Computed values

Compound; Symmetry; System; Theory; Remark; Result
ZrTiNb2Ni4Si8; I4mm; -; PBEsol+DMFT; -; "largest paramagnetic-state d-shell local moment at long times 0.180 μ_B; largest equal-time local magnetic moment of any d shell 1.722 μ_B; quasiparticle mass enhancement 1.232"
AuAs2F12; P-1; Se substituting for F (site 5 of 6), 1 in 24; DFT-LDA; -; density of states within about 0.4 eV of the Fermi energy 0.153 states/eV per atom
GaAl2P3; P3m1; neutral P-site vacancy (VP) (next to 3 Al and 1 Ga), 24-atom supercell, elemental reference states; PBEsol+D3; doubtful: it includes the strain energy of another functional's geometry; ΔEf 3.9 eV
YCuO3; Pnma; neutral O interstitial, 40-atom cell; r2SCAN+D3(BJ); -; "net spin magnetisation per cell 0.000 μ_B; highest spin moment of any atom 0.456 μ_B"
CaPd2Sb; Pnma; Zr substituting for Ca, 1 in 8; r²SCAN; -; "cell parameter a 7.662 Å; b 7.182 Å; length of lattice vector c 6.053 Å; average nearest-neighbor distance at the 11-coordinate dopant site 3.060 Å; ΔV/V (per-atom volumes) -1.141 %"
Hg2ZnSTe2; I-4m2; (100) surface, 4.3 Å film; mBEEF; doubtful: it includes the strain energy of another functional's geometry; surface energy σ 0.1 J/m2
NdP5; P2_1/m; (001) slab, 5.2 Å thick film; r²SCAN; -; magnetic moment 0.5 μ_B/atom
Mg3Cd3Se4Te2; P3m1; Bi replacing Te (BiTe) (next to 4 Cd), substitution level 1/8; HSE; -; "calculated width of the largest electronic gap close to EF 0.525 eV; calculated HOMO-LUMO gap 0.000 eV"
IrAsTe; Pca2_1; -; r²SCAN; doubtful: two programs disagree under PBEsol; ΔHf -0.5 eV atom⁻¹
Ga5AlAs2Sb4; Pm; neutral native Sb interstitial (Sb_i), 24-atom supercell, elemental reference states; MS1; doubtful: it includes the strain energy of another functional's geometry; ΔEf 2.9 eV
HgZnS2; Cm; (010) slab, 7.9 Å thick film; r²SCAN; -; VBM depth below vacuum 6.1 eV
Ni2MoGe3; Pmc2_1; -; r²SCAN; -; "cell parameter a 3.520 Å; b 8.908 Å; length of lattice vector c 5.371 Å"
Ba2TiO4; P2_1/c; Sb replacing Ti (SbTi), substitution level 1/4; LDA+U; -; "net spin magnetisation per cell 1 μ_B; highest spin moment of any atom 0.278 μ_B"
Ti2Sn; Cmcm; (001) slab, 6.6 Å thick film; BEEF-vdW; -; density of states within about 0.2 eV of the Fermi energy 1.841 states/eV per atom
Pb4SSe2Te; R3m; Sb replacing Pb (SbPb) (next to 3 Se and 3 Te), substitution level 1/16; GGA-PBEsol; -; ΔE_sub 1.1 eV
orthorhombic Cu2GeSe3; -; -; optB88-vdW; -; density of states within about 0.4 eV of the Fermi energy 0.211 states/eV per atom